- Mg5MnPt6 (Immm): DFT-PBEsol (remark: not the ground state) lowest optical phonon at the zone centre (negative if imaginary) 82.18 cm⁻¹